Simulation summary

LDA gives PbGeBi2 (R3m) an enthalpy of formation of 0.2 eV/atom.
PBE predicts that magnesium cadmium zinc sulfide (MgCd2Zn2S5) (R3m, rhombohedral) has an enthalpy of formation of -0.9 eV/atom.
PBEsol gives a sheet of CoNbSe4 an enthalpy of formation of -0.5 eV/atom.
rev-vdW-DF2 gives titanium zirconium nitride (TiZrN2) (P4/mmm, tetragonal) an enthalpy of formation of -1.9 eV/atom.
PBEsol gives gallium aluminum oxide (GaAlO3) (R32, rhombohedral) an enthalpy of formation of -2.5 eV/atom.
PET-OMAD-S (machine-learned potential) gives CdSnSSe (Pmm2, orthorhombic) an enthalpy of formation of -0.4 eV/atom.
vdW-DF-cx predicts that sodium lithium tantalum oxide (NaLiTa2O6) (R32, rhombohedral) (remark: doubtful: it includes the strain energy of another functional's geometry) has an enthalpy of formation of -2.8 eV/atom.
PBEsol gives strontium hafnium zirconium oxide (Sr2HfZrO6) (C2/m, monoclinic) an enthalpy of formation of -3.5 eV/atom.
PBEsol predicts that monoclinic InGaO3 (C2/m, monoclinic) (remark: doubtful: it includes the strain energy of another functional's geometry) has an enthalpy of formation of -1.7 eV/atom.
SevenNet-0 (machine-learned potential) predicts that Cd2AsF (P-6m2, hexagonal) has an enthalpy of formation of -0.8 eV/atom.
PBEsol gives lutetium aluminum oxide (LuAlO3) (R3m, rhombohedral) an enthalpy of formation of -3.3 eV/atom.
PBE+U gives Sr2FeO3F (P4/nmm, tetragonal) an enthalpy of formation of -2.9 eV/atom.